Ba3In4Sc [P4/mmm] | r2SCAN | ρ × λ (worst axis) 47.8 ×10⁻¹⁶ Ω m²
Al5BaPdRh [Imm2] | r2SCAN | mean Bader atomic volume of barium 25.9 Å^3 | mean Bader atomic volume of rhodium 36.1 Å^3 | mean Bader atomic volume of palladium 34.0 Å^3 | mean Bader atomic volume of aluminum 12.5 Å^3
Sc3AgIn2 [P4/mmm] | r2SCAN | 3d-projected electron count per Sc site in the occupied bands 1.9 | Sc 3d-band center vs. EF (occupied states) -1.61 eV | 4d-projected electron count per Ag site in the occupied bands 9.7 | Ag 4d-band center vs. EF (occupied states) -5.37 eV | 5s-projected electron count per In site in the occupied bands 1.2 | In 5s-band center vs. EF (occupied states) -5.97 eV
GePt2Y2 [C2/c] | r2SCAN | DOS at EF with SOC 0.53 per eV per atom
C16H12ClNO2S [Cc] | r2SCAN+rVV10 | enthalpy of formation -0.10 eV per atom
F6K2LiRu [I4/mmm] | r2SCAN | first-neighbor distance r(Ru–F) 1.98 angstrom | first-neighbor distance r(Li–F) 2.02 angstrom | first-neighbor distance r(K–F) 2.83 angstrom
C24H42Br2N2S2Si2 [P-1] | HSE06 | calculated minimum direct band gap 3.48 eV | bandgap calculated with spin–orbit coupling (SOC) 3.42 eV
C4H14F4N2O2V [P-1] | r2SCAN+rVV10 | average electron effective mass 15.00 m_0
KV3F9 [Amm2] | r2SCAN+U | magnetic polarization J 0.43 T | spin polarization ratio at the Fermi level 100 %
La2Au5Sn3 [C2/c] | r2SCAN | average Bader charge of La 1.67 e | average Bader charge of Au -0.88 e | average Bader charge of Sn 0.35 e
BaRhZn2 [R3m] | r2SCAN | real part of the dielectric function at 633 nm -5.7 | imaginary part of the dielectric constant at a wavelength of 633 nm 15
Ga4Ge2RhSr [P4/mmm] | r2SCAN | plasma frequency 4.28 eV | √⟨v_F²⟩ 7.67 ×10⁵ m/s | ρ0λ product 21.5 ×10⁻¹⁶ Ω m² | min. plasma freq. 3.62 eV | largest principal value of ωp 4.57 eV | resistivity scaling figure of merit ρλ for the best axis 18.8 ×10⁻¹⁶ Ω m²
gadolinium scandium oxide [Imma], Gd-155 Moessbauer spectrometry | r2SCAN | Gd IS (vs. SmPd3 source) 0.55 mm/s | gadolinium nuclear quadrupole coupling e²Qq -8.82 mm/s | Vzz at the Gd nucleus -20.0 ×10²¹ V/m² | ηQ(Gd) 0.63
IrPdZnGa [P4mm] | r2SCAN | R at λ = 450 nm 41 % | R at λ = 550 nm 49 % | R at λ = 633 nm 54 % | R at λ = 650 nm 55 %
Ir2MgSc2 [Immm] | r2SCAN | Vzz at the Sc nucleus -3.07 ×10²¹ V/m² | ηQ(Sc) 0.26 | abs(CQ) for Sc 16.4 MHz | highest Sc NQR frequency 3.48 MHz | Vzz at the Mg nucleus 3.71 ×10²¹ V/m² | ηQ(Mg) 0.58
Te2Y [Immm] | r2SCAN+rVV10 | N_4d(EF) of Y in states/(eV·Y atom) 0.15 | N_5s(EF) of Te in states/(eV·Te atom) 0.009 | N_5p(EF) of Te in states/(eV·Te atom) 0.37
Ca2GeS4 [Fddd] | r2SCAN+rVV10 | pressure derivative of the band gap -15.8 meV/GPa | calculated dE_g/d ln V 0.81 eV | calculated rate of change of the minimum vertical gap with the natural logarithm of volume 1.00 eV | bulk modulus −V(∂P/∂V) 51.2 GPa
CrF11Hf2Na [P-1] | r2SCAN+U | 3d-projected electron count per Cr site in the occupied bands 4.2 | occupied Cr 3d band centre relative to the VBM -1.62 eV | 5d-projected electron count per Hf site in the occupied bands 1.4 | occupied Hf 5d band centre relative to the VBM -7.44 eV | 2p-projected electron count per F site in the occupied bands 5.6 | occupied F 2p band centre relative to the VBM -6.32 eV
AgCuF4 [I4/mcm] | r2SCAN | volume 12.7 Å³/atom
Br6CrIn [C2] | r2SCAN+U+rVV10 | occupied Br 4p band centre relative to the VBM -1.68 eV
Bi2PdAuO6 [P21/c] | r2SCAN | formation energy relative to the convex hull 114 meV atom⁻¹ | cohesion energy 3.67 eV per atom | ρ 9.47 g/cm3 | formation energy with SOC -0.674 eV per atom
tungsten tetrabromide oxide [I4/m] | r2SCAN+rVV10 | formation energy relative to the convex hull 6 meV atom⁻¹ | cohesion energy 3.85 eV per atom | ρ 5.54 g/cm3 | formation energy with SOC -0.982 eV per atom; vs expt.: WOBr4 (tetragonal, I4): formation enthalpy = -548 kJ/mol
AgAl4Zn3 [C2/m] | r2SCAN | real part of the dielectric function at 633 nm -41 | imaginary part of the dielectric constant at a wavelength of 633 nm 30
CdCl6KTl [P312] | r2SCAN+rVV10 shifted to the HSE06 gap | photon energy hν at the 1 per micron onset of direct absorption 3.83 eV | calculated excess of the optical onset over the energy gap 0.20 eV | photon energy hν at the 10 per micron onset of direct absorption 4.19 eV | direct contribution to the absorption coefficient at 589 nm 0.00 per μm | ideal solar cell efficiency η (thickness L = 0.5 μm, direct absorption) 0.3 %
C8H17N5O5Zn [C2] | r2SCAN+rVV10 | average electron effective mass 17.00 m_0
ruthenium diselenide [Pnnm] | r2SCAN | pressure derivative of the band gap 4.3 meV/GPa | calculated dE_g/d ln V -0.60 eV | calculated rate of change of the minimum vertical gap with the natural logarithm of volume -1.24 eV | bulk modulus −V(∂P/∂V) 141 GPa
trilithium hexafluorogallate [Pna21] | r2SCAN | conduction-band effective mass along b 0.73 m_0 | conduction-band effective mass along c 0.73 m_0 | effective mass of electrons along the crystallographic a axis 0.81 m_0
B2Ir5PSc2 [P4/mbm] | r2SCAN | absorption cross section per particle volume (C_abs/V) for a small sphere immersed in water, 400 to 700 nm 11 μm²/μm³ | absorption cross section per particle volume (C_abs/V) for a small sphere immersed in water, 700 to 1350 nm 5.0 μm²/μm³
InMg4Pt15 [P4/mmm] | r2SCAN | average Bader charge of Mg 1.66 e | average Bader charge of Pt -0.52 e | average Bader charge of In 1.14 e
CuMn2S2Se2 [F-43m] | HSE06 | calculated Eg (one spin channel) 1.54 eV
Cu2HgSSe3Sn [Cm] | r2SCAN | B/G 2.81 | longitudinal speed of sound 3.84 km/s | sound velocity vT (shear mode) 1.89 km/s | Debye-averaged speed of sound 2.12 km/s | characteristic Debye temperature Θ 219 K | minimum lattice thermal conductivity κ_min 0.51 W/(m K)
Zr6CoNi [Amm2] | r2SCAN | single-crystal elastic constant C44 34.9 GPa | single-crystal elastic constant C55 38.0 GPa | single-crystal elastic constant C66 42.4 GPa